We ran DFT-r2SCAN on monoclinic IrRuNiY in Cm and found that its E_f is -0.4 eV/atom.
We ran r2SCAN+rVV10 on orthorhombic Sn2GeO6 in P212121 and found that its E_f is -1.9 eV/atom.
We ran DFT-r2SCAN on monoclinic Nb3Ti2C in P21/m (spin-paired calculation) and found that its E_f is -0.3 eV/atom.
We ran r2SCAN+rVV10 on monoclinic Ta2TiO7 in Cm and found that its E_f is -3.2 eV/atom.
We ran DFT-r2SCAN on monoclinic Y2Sr2S5 in P21/m and found that its E_f is -2.4 eV/atom.
We ran r2SCAN+rVV10 on ZnRuF7 in Imma and found that its E_f is -2.2 eV/atom.
When hexagonal Fe6NaP4 in P-6m2 is calculated with DFT-r2SCAN, the E_f is -0.3 eV/atom.
When monoclinic ScMoB2O6 in C2/c is calculated with DFT-r2SCAN, the E_f is -2.7 eV/atom.